First-principles data

With r2SCAN, we obtain for Zr on Hf's site next to interstitial H in monoclinic HfO2 (space group P21/c) (charge -1, C1 symmetry, local vibrational mode: the highest of 3) a harmonic wavenumber of 1516 cm-1 and a harmonic wavenumber (D in place of the defect's H) of 1086 cm-1.